isolated neutral V–Ba atom pair, lowest-energy electronic solution found, interaction potential in units of the bare nucleus–nucleus Coulomb energy by scalar-relativistic r²SCAN (remark: not checked against measurements) -> Coulomb screening factor for atoms 0.7 Å apart 0.0240, Coulomb screening factor for atoms 0.8 Å apart 0.0172, Coulomb screening factor for atoms 0.9 Å apart 0.0125
an isolated pair of neutral Rh and Pt atoms, lowest electronic state found, the interaction energy over the bare nuclei's repulsion by scalar-relativistic r²SCAN (remark: not checked against measurements; lacks spin-orbit coupling, which matters here) -> Coulomb screening factor for atoms 1.1 Å apart 0.00338, Coulomb screening factor for atoms 1.2 Å apart 0.00229, Coulomb screening factor for atoms 1.3 Å apart 0.00154, Coulomb screening factor for atoms 1.4 Å apart 0.000992, Coulomb screening factor for atoms 1.5 Å apart 0.000614, Coulomb screening factor for atoms 1.6 Å apart 0.000354
isolated neutral Co–Sb atom pair, lowest-energy electronic solution found, interaction potential in units of the bare nucleus–nucleus Coulomb energy by scalar-relativistic r²SCAN (remark: not checked against measurements; r2SCAN's free Co atom has a configuration that isn't the lowest in CCSD(T)) -> Coulomb screening factor for atoms 1 Å apart 0.00801, Coulomb screening factor for atoms 1.1 Å apart 0.00551, Coulomb screening factor for atoms 1.2 Å apart 0.00378, Coulomb screening factor for atoms 1.3 Å apart 0.00262, Coulomb screening factor for atoms 1.4 Å apart 0.00179, Coulomb screening factor for atoms 1.5 Å apart 0.00117
isolated neutral Cr–Ta atom pair, lowest-energy electronic solution found, interaction potential in units of the bare nucleus–nucleus Coulomb energy by scalar-relativistic r²SCAN (remark: not checked against measurements; lacks spin-orbit coupling, which matters here) -> Coulomb screening factor for atoms 1 Å apart 0.00472, Coulomb screening factor for atoms 1.1 Å apart 0.00300, Coulomb screening factor for atoms 1.2 Å apart 0.00185, Coulomb screening factor for atoms 1.3 Å apart 0.00108, Coulomb screening factor for atoms 1.4 Å apart 0.000581, Coulomb screening factor for atoms 1.5 Å apart 0.000274
isolated neutral S–Kr atom pair, lowest-energy electronic solution found, interaction potential in units of the bare nucleus–nucleus Coulomb energy by scalar-relativistic r²SCAN (remark: not checked against measurements) -> Coulomb screening factor for atoms 0.2 Å apart 0.258, Coulomb screening factor for atoms 0.25 Å apart 0.198, Coulomb screening factor for atoms 0.3 Å apart 0.155, Coulomb screening factor for atoms 0.35 Å apart 0.124, Coulomb screening factor for atoms 0.4 Å apart 0.102, Coulomb screening factor for atoms 0.45 Å apart 0.0849
isolated neutral Sb–Pt atom pair, lowest-energy electronic solution found, interaction potential in units of the bare nucleus–nucleus Coulomb energy by scalar-relativistic r²SCAN (remark: not checked against measurements) -> Coulomb screening factor for atoms 0.9 Å apart 0.00794, Coulomb screening factor for atoms 1 Å apart 0.00559, Coulomb screening factor for atoms 1.1 Å apart 0.00395
isolated neutral H–Ge atom pair, lowest-energy electronic solution found, interaction potential in units of the bare nucleus–nucleus Coulomb energy by scalar-relativistic r²SCAN (remark: not checked against measurements) -> Coulomb screening factor for atoms 1.2 Å apart -0.00271, Coulomb screening factor for atoms 1.3 Å apart -0.00579
an isolated pair of neutral Be and C atoms, lowest electronic state found, the interaction energy over the bare nuclei's repulsion by scalar-relativistic r²SCAN (remark: not checked against measurements) -> Coulomb screening factor for atoms 0.05 Å apart 0.744, Coulomb screening factor for atoms 0.07 Å apart 0.672, Coulomb screening factor for atoms 0.1 Å apart 0.585, Coulomb screening factor for atoms 0.125 Å apart 0.526, Coulomb screening factor for atoms 0.15 Å apart 0.474, Coulomb screening factor for atoms 0.2 Å apart 0.383